DFT results

* Ga7AlAs8 (space group #216), Re_Ga, chemically ordered alloy, 4a site, 4 As neighbors, mean bond length 2.46 Å: DFT-HSE06 (remark: spin-orbit coupling matters here, and is left out; less sure for a partly filled d or f shell) (+/0) charge transition level above the VBM 0.31 eV, (+/0) charge transition level below the CBM 1.17 eV
* one added water molecule, intact or split into two hydroxyls, in amorphous In-Ga oxide (In:Ga = 3:1), at a site beside a void where it rests at charge 0 as two hydroxyls, with O bonded to In at 2.06 Å, In at 2.16 Å, and O bonded to In at 2.17 Å, In at 2.21 Å, Fermi level at the conduction band minimum, against water vapour: DFT-r2SCAN (remark: a learned potential made the glass; not checked against measurements, and a related check on crystals missed; without dispersion; one site in one model; includes a lasting rearrangement of the glass) E_f (q = 0) -1.14 eV
* hexagonal lanthanum oxide, (Y_La–Y_La) defect complex, ground-state configuration in each charge state: DFT-r2SCAN (remark: not checked against measurements) relaxation volume of the defect with charge -1, electron chemical potential at the VBM -12.3 Å3, defect relaxation volume in charge state -1 at EF = E_CBM -12.6 Å3
* polar orthorhombic (Pca21) HfO2 with Y on 6.25% of the cation sites and Mo on 3.12% of the cation sites, at zero stress, one Hf29Y2MoO64 SQS realization, spatially uniform switching, roles of polar and spacer layers exchanged: DFT-PBEsol (remark: not checked against measurements) energy of the polarization-reversed state with respect to the starting state, for a fixed dopant arrangement 1.5 meV per formula unit, Ps = ΔP/2 along the c axis 53.7 μC/cm2
* AbC AcB-stacked SnSSe on SnS2, with SnSSe ordered Se-Sn-S from the bottom, site order bottom to top, uppercase = anion, coherently strained layers: DFT (LDA) (remark: not checked against measurements) interlayer distance between facing atomic planes 2.773 angstrom, electrostatic potential difference (vacuum above minus vacuum below) -157.5 mV, interlayer shear mode (SM) frequency for rigid layers 23.3 cm-1, interlayer breathing mode frequency in the rigid-layer approximation 32.7 cm-1
* gas-phase ligand exchange Ni(tmeda)Cl2 + Al(C2H5)3 → Ni(tmeda)(C2H5)Cl + Al(C2H5)2Cl, tmeda: tetramethylethylenediamine: collision-limit rate theory on PW6B95-D3(BJ)//ωB97X-D3(BJ) (remark: not checked against measurements; no saddle was found, and the real rate may be far lower; a ground state's spin is unsure) log10 rate constant (upper bound, cm3 molecule-1 s-1, 100 °C, high-P limit) -12.4, log10 rate constant (upper bound, cm3 molecule-1 s-1, 200 °C, high-P limit) -11.7, log10 rate constant (upper bound, cm3 molecule-1 s-1, 300 °C, high-P limit) -11.2, log10 rate constant (upper bound, cm3 molecule-1 s-1, 400 °C, high-P limit) -10.9
* a-InGaZnO (In:Ga:Zn = 3:1:1), Zn atom (bonded to 3 O; 3.97 Å from the defect) at an O vacancy holding one H (charge +1; as H on metal; the missing O was bonded to 2 In and 2 Zn; nearest metals Zn at 1.9 Å, Zn at 1.9 Å, In at 2.1 Å, In at 2.5 Å and Zn at 3.7 Å): DFT-r2SCAN (remark: such values missed their lab check; a learned potential made the glass) ⁶⁷Zn C_Q 51.9 MHz, quadrupole asymmetry parameter η 0.33
* bare TiN(100), surface Ti atom (bonded to 5 N, and to Cl of the adsorbate; 0.1 Å above the adsorbate-free surface's top heavy atom) beside the adsorbed product of the step ZrCl4 → ZrCl3* + Cl*, coverage 0.86 per nm²: r2SCAN on r2SCAN+rVV10 geometries (remark: the product may have lower forms) Bader atomic charge q(Ti) in the electronic ground state 1.94 e, final-state Bader charge of Ti, including the core-hole charge 1.56 e